{"compound": "Ga₄In₃N₈Sc", "space_group": "Pm", "system": "Hg dopant on an In site (site 2 of 3), 1/6 substitution", "method": "r2SCAN", "lattice parameter a [Å]": 5.868, "cell parameter along the b axis [Å]": 3.343, "unit-cell parameter c [Å]": 10.88, "average distance from the impurity site to the 4 nearest atoms [Å]": 2.234, "ΔV/V (per-atom volumes) [%]": 0.554}
{"compound": "Al₂As₂GaP", "space_group": "Immm", "system": "(001) facet, 5.7 Å thick film", "method": "HSE06", "D(E) averaged from about 0.2 eV below to about 0.2 eV above E_F [states/eV per atom]": 0.311}
{"compound": "Pd4Au4Bi", "space_group": "I4/mmm", "system": "(100) surface, 8.7 Å film", "method": "HSE06", "remark": "doubtful: it includes the strain energy of another functional's geometry", "surface energy γ [J/m²]": 1.16}
{"compound": "InPt₂ScSr", "space_group": "I4̄m2", "system": "W dopant on a Sc site, 1/5 substitution", "method": "r²SCAN+D3(BJ)-ATM", "D(E) averaged from about 0.4 eV below to about 0.4 eV above E_F [states/eV per atom]": 0.630}
{"compound": "BrClCo₂Se₂", "space_group": "P1̄", "method": "r²SCAN+rVV10", "heat of formation [eV atom⁻¹]": -0.60}
{"compound": "Fr₂Ni₃S₄", "space_group": "Fmmm", "system": "(110) facet, 5.1 Å thick film", "method": "PBEsol", "electron affinity [eV]": 2.91}
{"compound": "BaLaN₅TiZr", "space_group": "I4/mmm", "method": "r2SCAN", "ρ [g cm⁻³]": 5.863, "mean NN distance [Å]": 2.168, "lattice parameter a [Å]": 5.758, "unit-cell parameter c [Å]": 16.58, "mean interatomic distance between titanium and its 5 nearest neighbouring atoms [Å]": 2.011, "mean interatomic distance between zirconium and its 5 nearest neighbouring atoms [Å]": 2.141}
{"compound": "Al₂Ti", "space_group": "I4₁/amd", "system": "neutral Al vacancy (next to 6 Al and 6 Ti), supercell size: 24 atoms, chemical potential limit: Ti-rich", "method": "TPSS", "remark": "doubtful: it includes the strain energy of another functional's geometry", "defect formation energy [eV]": 1.88}
{"compound": "BaCaO₄Sr₂", "space_group": "P4/mmm", "method": "LDA", "average volume per atom [Å3/atom]": 16.8}
{"compound": "rock-salt GaN", "space_group": "Fm-3m", "system": "Na substituting for Ga, 1 in 27", "method": "r²SCAN+D3(BJ)-ATM+SOC", "energy of substitution [eV]": 2.29}
{"compound": "HfN₆Ti₄Zr", "space_group": "P3m1", "system": "F dopant on a N site (site 2 of 6), 1/24 substitution", "method": "r2SCAN", "D(E) averaged from about 0.4 eV below to about 0.4 eV above E_F [states/eV per atom]": 0.399}
{"compound": "Cd₂Mg₂S₃Se", "space_group": "Amm2", "method": "MACE-MPA-0 (machine-learned potential)", "heat of formation [eV atom⁻¹]": -1.00}
{"compound": "CuPd₁₂Sn₆", "space_group": "R3̄", "method": "HSE06", "D(E) averaged from about 0.4 eV below to about 0.4 eV above E_F [states/eV per atom]": 0.297}
{"compound": "NiPt₂TiZr₂", "space_group": "P2₁/m", "method": "HSE06", "calculated electronic band gap [eV]": 0.00}
{"compound": "Br₂CoH₄O₂", "space_group": "C2/m", "system": "neutral interstitial Kr atom, cell size N_atoms = 27", "method": "SOGGA11-X", "calculated energy gap between occupied and unoccupied states [eV]": 6.301, "M_tot per cell [Bohr magnetons]": 9, "maximum local spin moment [Bohr magnetons]": 2.713}
{"compound": "barium sulfate", "space_group": "Pnma", "system": "neutral O vacancy (site 2 of 3), cell size N_atoms = 48", "method": "evGW0@r²SCAN", "calculated largest energy gap near the Fermi level [eV]": 8.173, "calculated energy gap between occupied and unoccupied states [eV]": 8.173}
{"compound": "B2 RuV", "space_group": "Pm3̄m", "system": "Pt dopant on a vanadium site, 1/16 substitution", "method": "SevenNet-0 (machine-learned potential)", "energy of substitution [eV]": -0.16}
{"compound": "MoV₁₁", "space_group": "Immm", "system": "neutral vanadium vacancy (site 1 of 5), supercell size: 24 atoms, chemical potential limit: Mo-rich", "method": "r²SCAN-L", "remark": "doubtful: it includes the strain energy of another functional's geometry", "defect formation energy [eV]": 2.70}
{"compound": "CoGa2Al6", "space_group": "P-62m", "system": "(10-10) surface, 5.9 Å film", "method": "r²SCAN+rVV10", "D(E) averaged from about 0.2 eV below to about 0.2 eV above E_F [states/eV per atom]": 0.459}
{"compound": "AgCa₂", "system": "(101̄0) surface slab, thickness ≈ 7 Å, Mg substituted for the outermost Ca", "method": "HSEsol", "calculated electronic band gap [eV]": 0.00}
{"compound": "AgHfZn", "system": "(112̄0) surface slab, thickness ≈ 9 Å, In substituted for the outermost Ag", "method": "r2SCAN", "vacuum work function [eV]": 4.39}
{"compound": "YTe2", "space_group": "P4/nmm", "method": "PBEsol", "average volume per atom [Å3/atom]": 28.0}
{"compound": "HfPd₄Zn₅", "space_group": "P4/mmm", "system": "(110) facet, 4.4 Å thick film", "method": "HISS", "remark": "doubtful: it includes the strain energy of another functional's geometry", "surface energy γ [J/m²]": 1.38}
{"compound": "BaRh2In5", "space_group": "Immm", "system": "(010) surface, 19.5 Å film", "method": "v2-sregTM", "D(E) averaged from about 0.2 eV below to about 0.2 eV above E_F [states/eV per atom]": 0.547}
{"compound": "GaHf₂N", "space_group": "R3m", "system": "(112̄0) facet, 6.3 Å thick film", "method": "PBEsol", "vacuum work function [eV]": 3.36}
{"compound": "CGe₃Si₄", "space_group": "Cm", "method": "PBEsol", "heat of formation [eV atom⁻¹]": 0.23}
{"compound": "IrLa₆Te₂", "space_group": "P31m", "system": "P dopant on a Te site, 1/6 substitution", "method": "PBEsol", "energy of substitution [eV]": 0.43}
{"compound": "N₂PSbTi₄", "space_group": "P6̄m2", "system": "C dopant on a P site, 1/4 substitution", "method": "r2SCAN", "energy of substitution [eV]": 2.16}
{"compound": "lanthanum platinum bismuthide", "space_group": "P6₃mc", "method": "HSE03", "D(E) averaged from about 0.4 eV below to about 0.4 eV above E_F [states/eV per atom]": 0.262}
{"compound": "Ir₂TaTi₅", "space_group": "P4̄m2", "system": "neutral Ti vacancy (site 1 of 2), cell size N_atoms = 32", "method": "optB86b-vdW", "D(E) averaged from about 0.4 eV below to about 0.4 eV above E_F [states/eV per atom]": 1.199}
{"compound": "AlNb₂V₃", "space_group": "P6₃/mmc", "method": "PET-MAD-S 1.6 (machine-learned potential)", "average volume per atom [Å3/atom]": 15.5}
{"compound": "Al₂Mg₃Pd₄", "space_group": "P3̄m1", "system": "(101̄1) facet, 10.3 Å thick film", "method": "HSE06", "remark": "doubtful: it includes the strain energy of another functional's geometry", "surface energy γ [J/m²]": 1.49}